## C2 Ta2 Zr1 [Immm], (010) face
DFT (r2SCAN) results
work function: 3.8 eV

## Ga1 Ta2 [I4/mcm], (112) face
DFT (r2SCAN) results
work function: 4.2 eV

## MgBe2Se3 [Cmc21], temperature: 900, bands: hse06, carriers: electrons, doping: 19
r2SCAN's bands fitted to HSE06's (with spin-orbit coupling) results
SOC-included HSE06 gap of the input bands: 4.23 eV

## SmSnBi [Cmcm]
r2SCAN+rVV10, with independent particles results
k_film(193 nm): 2.36
n_film(193 nm): 1.12

## MgCdSn2P4 [I-4]
DFT (r2SCAN) results
elastic shear modulus: 30 GPa
E-modulus: 79 GPa

## MgCd2ZnO4 [Imma]
hybrid DFT (HSE06) results
net spin moment: 0.0 μB per atom

## BaMnAsF [P4/nmm], (112) surface
DFT (r2SCAN) results
ionization potential: 3.6 eV

## Hf2Sb3Te [Cm]
r2SCAN+rVV10 results
density: 9.57 g/cm³
E_hull (compound itself excluded from the hull): 26 meV/atom
cohesion energy: 4.65 eV atom⁻¹
total density of states (TDOS) at EF: 0.39 per eV per atom

## SrMnO2I [Cmcm]
r2SCAN+U results
mean free path at which the normalized cumulative κph reaches 0.5 at 300 K in r²SCAN+U BTE calculations: 11.9 nm
four-phonon contribution to the total scattering rate of heat-carrying phonons at 300 K (BTE, r2SCAN+U): 10.1 %

## Mn2 Nb2 O9 Zn2 [P-3c1]
hybrid DFT (HSE06) results
computed band gap Eg: 3.0 eV

## Ag1 In2 Sb1 Te2 [I-4m2]
hybrid DFT (HSE06) results
computed direct gap Eg^dir: 0.50 eV

## KAg2SbS4 [I-42m]
hybrid DFT (HSE06) results
computed direct gap Eg^dir: 2.07 eV

## Ag1 Sr3 Zn1 [P21/m]
DFT (PBEsol) results
cell volume per atom: 34 A^3/atom

## Ge5 Y2 [Pmmn], (103) face
DFT (r2SCAN) results
γ_surf: 0.9 J/m^2

## Cd2 P1 Sb3 Sn2 [C2]
hybrid DFT (HSE06) results
phonon MFP at 50% of cumulative κL at 300 K from the HSE06 Boltzmann transport equation: 186.6 nm
four-phonon scattering rate normalized to the total rate for heat-carrying phonons at 300 K (BTE at the HSE06 level): 13.7 %

## Y2CuGe4 [Amm2]
r2SCAN+rVV10, from the Fermi surface results
⟨ωp⟩: 4.06 eV

## Al1 Pd1 Tb1 [P-62m]
DFT (r2SCAN) results
formation energy from the elements: -0.9 eV atom⁻¹

## Cl4 Ga1 Tl1 [Pnma], (210) face
DFT (r2SCAN) results
γ_surf: 0.1 J/m^2

## Cu2 Ni1 O6 Te1 [I212121]
r2SCAN+U results
mean free path at which the normalized cumulative κph reaches 0.5 at 300 K in r²SCAN+U BTE calculations: 11.3 nm
four-phonon contribution to the total scattering rate of heat-carrying phonons at 300 K (BTE, r2SCAN+U): 20.7 %

## Gd2 Mo1 O6 [P212121]
DFT (r2SCAN) results
elastic shear modulus: 58 GPa
E-modulus: 153 GPa

## Ge1 S2 Sc4 [Cmcm]
r2SCAN+rVV10 results
formation energy from the elements: -1.6 eV atom⁻¹

## CeO [Fm-3m]
DFT (r2SCAN) results
remark: the magnetic order is undecided
net spin moment: 0.0 μB per atom

## Ge6 Ir7 Y4 [Im-3m], (110) face
DFT (r2SCAN) results
γ_surf: 1.8 J/m^2

## Be1 O2 Zn1 [Pna21]
r2SCANh results
remark: without LO-TO splitting
highest phonon wavenumber at q = 0 (without LO–TO splitting): 827 cm⁻¹